compound; space group; theory; result
CsAg3S2; #164; HSEsol; formation energy -0.50 eV/atom
UCo; Pmma; DFT (r2SCAN); net magnetic moment 0.00 μB/atom